## reaction Co(EtCp)2* → Co(cyclo[C(CHCH3)CHCHCHCH])(EtCp)* + H* on Co/Si-terminated CoSi2(110)
optB88-vdW//rev-vdW-DF2 results
remark: the same calculation in rev-vdW-DF2 missed its lab check
activation energy from the adsorbed reactant: 1.03 eV
energy of the activated complex relative to the reactant in the gas phase: -0.86 eV

## reaction Al(CH3)2* → Al(CH3)* + CH3* on Al/Cu-terminated η2-CuAl(001) (axes b < c < a)
rev-vdW-DF2 results
remark: this method missed its lab check
activation energy from the adsorbed reactant: 0.36 eV

## reaction Ti(CH3CH(CH3)O)* → Ti(CH3CH(CH2)O)* + H* on Si/Ti-terminated Ti5Si3(0001)
r2SCAN+rVV10//rev-vdW-DF2 results
remark: the same calculation in rev-vdW-DF2 missed its lab check; run without spin, with rev-vdW-DF2's change with spin added; the program warned about an electronic state
activation energy from the adsorbed reactant: 0.63 eV

## reaction Ir(EtCp)(chd)* → Ir(chd)* + (EtCp)* on Ir(211) precovered with 1.6 (EtCp) per nm², 1.82 nm² cell, chd: 1,3-cyclohexadiene
optB88-vdW//rev-vdW-DF2 results
remark: the same calculation in rev-vdW-DF2 missed its lab check on clean surfaces' barriers; an adsorbate's ring lies on the surface, and has nearly left its metal; the barrier may be far too high, as the path may not begin at the reactant's lowest pose
activation energy from the adsorbed reactant: 0.90 eV

## loss of one H atom from adsorbed RuH2(PF3)4 to the Ru(0001) surface, leaving RuH(PF3)4* and H*, at a CO precoverage of 5.7 per nm², 1.59 nm² cell
optB88-vdW//rev-vdW-DF2 results
remark: the same calculation in rev-vdW-DF2 missed its lab check on clean surfaces' barriers; it may split as it lands
activation energy from the adsorbed reactant: 0.15 eV

## reaction PtCl2(CO)2* → PtCl2(CO)* + CO* on Si-terminated PtSi(011) (axes b < a < c) precovered with 2.5 H per nm², 1.58 nm² cell
optB88-vdW//rev-vdW-DF2 results
remark: the same calculation in rev-vdW-DF2 missed its lab check on clean surfaces' barriers; a pose with a barely broken bond is lower; an adsorbed state may be short-lived; it may split as it lands; a lower path, on which other bonds change too, may exist
activation energy from the adsorbed reactant: 0.37 eV

## SiH4* → SiH3* + H* on NbSi2(10-12), Si-terminated, 7.8 CH3 nm⁻² precoverage, 1.53 nm² cell
rev-vdW-DF2 results
remark: this method missed its lab check on clean surfaces' barriers; the surface itself rearranges; the layer rearranges into a higher form than its reference, and a lower one may exist; may include a further rebuilding of the surface
activation energy from the adsorbed reactant: 0.05 eV
Ea,rev (from separately adsorbed products): 0.68 eV
TS energy shift, covered minus clean surface, gas-referenced: 0.60 eV

## reaction Ni(iPr-amd)2* → Ni(iPr-amd)* + iPr-amd* on Al/Ni-terminated NiAl(110) precovered with 4.9 C2H5 per nm², 1.64 nm² cell, iPr-amd: N,N'-diisopropylacetamidinate
r2SCAN+rVV10//rev-vdW-DF2 results
remark: the same calculation in rev-vdW-DF2 missed its lab check on clean surfaces' barriers; the barrier may be too high, as the path starts above the reactants' lowest state
activation energy from the adsorbed reactant: 2.98 eV
energy of the activated complex relative to the reactant in the gas phase: 1.98 eV

## loss of one O atom from adsorbed HCOOH to the Mo(321) surface, leaving CHOH* and O*, at a C6H6 precoverage of 1.2 per nm², 1.67 nm² cell
RPBE//rev-vdW-DF2 results
activation energy from the adsorbed reactant: 1.00 eV
Ea,rev (from separately adsorbed products): 2.11 eV

## reaction Ti(CH3)(NH3)Cp2* → Ti(NH3)Cp2* + CH3* on N/Ti-terminated TiN(100)
RPBE//rev-vdW-DF2 results
remark: only an estimate, as no saddle converged; the top lies below the separated reactants or products
activation energy from the adsorbed reactant: 0.55 eV

## reaction RhCp(CO)2* → Rh(CO)2* + (Cp)* on Rh(111) precovered with 7.6 CO per nm², 1.57 nm² cell
optB88-vdW//rev-vdW-DF2 results
remark: the same calculation in rev-vdW-DF2 missed its lab check on clean surfaces' barriers; DFT didn't follow the whole path
activation energy from the adsorbed reactant: 1.61 eV
energy of the activated complex relative to the reactant in the gas phase: -1.30 eV

## H-transfer step from adsorbed CH3CH2OH to the Pt(111) surface, CH3CH2OH* → CH3CHOH* + H*
RPBE//rev-vdW-DF2 results
remark: the reactant is unbound in this method, so this means little
activation energy from the adsorbed reactant: 0.63 eV

## reaction Ni(CH2CHCH2)(Cp)* → Ni(cyclo[CCHCHCHCH])(CH2CHCH2)* + H* on Ni/Si-terminated NiSi(111) precovered with 3.5 CH3 per nm², 1.16 nm² cell
optB88-vdW//rev-vdW-DF2 results
remark: the same calculation in rev-vdW-DF2 missed its lab check on clean surfaces' barriers; the layer rearranges into a higher form than its reference, and a lower one may exist; the barrier may be far too high, as the path may not begin at the reactant's lowest pose
activation energy from the adsorbed reactant: 1.27 eV

## the reaction Cu(dmap)* → Cu(CH3N(CH3)CH2C(CH3)O)* + H* on Al/Cu-terminated θ-CuAl2(101), dmap: 1-dimethylamino-2-propoxide
optB88-vdW//rev-vdW-DF2 results
remark: the same calculation in rev-vdW-DF2 missed its lab check; the barrier may be too low, as DFT didn't follow the whole path
activation energy from the adsorbed reactant: 1.74 eV

## hydrogen transfer from CH2N* to the Sc/Si-terminated ScSi(010) surface (c < a < b axis convention) to give HCN* and H*
RPBE//rev-vdW-DF2 results
activation energy from the adsorbed reactant: 0.87 eV

## the reaction HBr* → Br* + H* on Si-terminated Mo3Si(110) precovered with 7.4 Br per nm², 1.35 nm² cell
optB88-vdW//rev-vdW-DF2 results
remark: the same calculation in rev-vdW-DF2 missed its lab check on clean surfaces' barriers; the layer rearranges into a higher form than its reference, and a lower one may exist
activation energy from the adsorbed reactant: 1.14 eV
Ea,rev (from separately adsorbed products): 1.11 eV
energy of the activated complex relative to the reactant in the gas phase: 0.84 eV

## the reaction Al(N(CH3)2)(Cp)* → Al(Cp)* + N(CH3)2* on Al/Ru-terminated RuAl(110)
r2SCAN+rVV10//rev-vdW-DF2 results
remark: the same calculation in rev-vdW-DF2 missed its lab check; an adsorbate's ring lies on the surface, and has nearly left its metal; the saddle has no imaginary mode on a rigid slab; a much lower path may exist; the slab's lower magnetic state isn't used
activation energy from the adsorbed reactant: 1.05 eV

## reaction Al(CH3)3* → Al(CH3)2* + CH3* on Al/Rh-terminated RhAl(110) precovered with 11.9 F per nm², 1.01 nm² cell
optB88-vdW//rev-vdW-DF2 results
remark: the same calculation in rev-vdW-DF2 missed its lab check on clean surfaces' barriers; the surface itself rearranges; the layer rearranges into a lower form than its reference; an adsorbed state may be short-lived; it may split as it lands; the layer has a lower arrangement that the search missed; the saddle has no imaginary mode on a rigid slab; counts from the reactant's rearranged layer; may include a further rebuilding of the surface; the top lies below the separated reactants or products
activation energy from the adsorbed reactant: -0.02 eV

## CH3CH(CH2)CH3 group transfer from adsorbed Al(CH3CH(CH2)CH3)F2 to the Al-terminated Ni2Al3(10-11) surface leaving adsorbed AlF2
optB88-vdW//rev-vdW-DF2 results
remark: the same calculation in rev-vdW-DF2 missed its lab check
activation energy from the adsorbed reactant: 0.70 eV
energy of the activated complex relative to the reactant in the gas phase: -1.89 eV

## dissociation of adsorbed Ni(CH2CHCH2) into adsorbed Ni and adsorbed CH2CHCH2 on Si-terminated NiSi2(111) precovered with 7.8 Si atoms/nm², 1.15 nm² cell
optB88-vdW//rev-vdW-DF2 results
remark: the same calculation in rev-vdW-DF2 missed its lab check on clean surfaces' barriers; the surface itself rearranges; the saddle has no imaginary mode on a rigid slab; DFT didn't follow the whole path
activation energy from the adsorbed reactant: 1.15 eV
Ea,rev (from separately adsorbed products): 1.43 eV

## the reaction SiCl4* → SiCl3* + Cl* on Co/Si-terminated CoSi(100) precovered with 2.6 acac per nm², 1.56 nm² cell, acac: acetylacetonate
optB88-vdW//rev-vdW-DF2 results
remark: the same calculation in rev-vdW-DF2 missed its lab check on clean surfaces' barriers
activation energy from the adsorbed reactant: 1.39 eV
energy of the activated complex relative to the reactant in the gas phase: 0.78 eV

## dissociation of adsorbed Ti(CH3)Cl3 into adsorbed Ti(CH2)Cl3 and H on Si/Ti-terminated C54 TiSi2(131) (a < b < c setting)
optB88-vdW//rev-vdW-DF2 results
remark: the same calculation in rev-vdW-DF2 missed its lab check; a lower path, on which other bonds change too, may exist; it probably has a faster way to split
activation energy from the adsorbed reactant: 1.35 eV
energy of the activated complex relative to the reactant in the gas phase: -1.79 eV

## Hf(NH3)Br3*-to-Hf(HBr)(NH2)Br2* step over the Hf/N-terminated HfN(100) facet
r2SCAN+rVV10//rev-vdW-DF2 results
remark: the same calculation in rev-vdW-DF2 missed its lab check
activation energy from the adsorbed reactant: 1.73 eV

## elementary step CNH* → CN* + H* on the Si-terminated (210) surface of HfSi (cell with b < c < a)
r2SCAN+rVV10//rev-vdW-DF2 results
remark: the same calculation in rev-vdW-DF2 missed its lab check
activation energy from the adsorbed reactant: 1.00 eV